First-principles data

r²SCAN predicts that AgTaO3 (R3c) has an energy offset between the first and second valence bands of 0.00 eV.

r2SCAN+rVV10 predicts that Ba2CdCl6 (P21/c) has an energy offset between the first and second valence bands of 0.00 eV.

r2SCAN+rVV10 gives ordered Mg0.75Zn0.25Cl2 (R-3m) an energy offset between the first and second valence bands of 0.00 eV.

r2SCAN+rVV10 predicts that C10H8N2S (P-1) has an energy offset between the first and second valence bands of 0.16 eV.

r²SCAN gives Zr2PdPtSn2 (Pm) an energy offset between the first and second valence bands of 0.00 eV.

r2SCAN+rVV10 predicts that KNiPS4 (P42/mnm) has an energy offset between the first and second valence bands of 0.00 eV.

r2SCAN+rVV10 gives C26H20N2S6 (P-1) an energy offset between the first and second valence bands of 0.54 eV.

r²SCAN gives Er2MoO6 (C2/c) an energy offset between the first and second valence bands of 0.31 eV.

r²SCAN gives Sr2V2O7 (Cmc21) an energy offset between the first and second valence bands of 0.00 eV.

r2SCAN+rVV10 gives CsTiPS5 (P-1) an energy offset between the first and second valence bands of 0.06 eV.

r²SCAN predicts that BaEr4Si5O17 (P21/m) has an energy offset between the first and second valence bands of 0.00 eV.

r²SCAN gives CsAgTeF6 (P1) an energy offset between the first and second valence bands of 0.50 eV.

r²SCAN predicts that Mg8ZnN6 (P63/mcm) has an energy offset between the first and second valence bands of 0.00 eV.

r²SCAN gives K(HF)2(AsF6) (C2/m) an energy offset between the first and second valence bands of 0.02 eV.

r2SCAN+rVV10 gives CaAl2Se4 (P4/nbm) an energy offset between the first and second valence bands of 0.00 eV.

r²SCAN gives CuCoPtS4 (Imma) an energy offset between the first and second valence bands of 0.01 eV.

r2SCAN+rVV10 gives NaAgCdSe2 (P3m1) an energy offset between the first and second valence bands of 0.00 eV.

r2SCAN+rVV10 predicts that Tl2HgSnCl4 (C2/m) has an energy offset between the first and second valence bands of 0.87 eV.

r2SCAN+rVV10 gives C5H7NO (P21/c) an energy offset between the first and second valence bands of 0.00 eV.

r2SCAN+rVV10 predicts that Na2YInBr6 (R3) has an energy offset between the first and second valence bands of 1.31 eV.

r²SCAN gives CsMgZn3As2P (Pmm2) an energy offset between the first and second valence bands of 0.00 eV.

r²SCAN gives Ba2TaN3 (Cmce) an energy offset between the first and second valence bands of 0.01 eV.

r²SCAN gives LiSr2MnH6 (Fm-3m) an energy offset between the first and second valence bands of 0.00 eV.

r2SCAN+rVV10 gives KHF (C2/m) an energy offset between the first and second valence bands of 0.00 eV.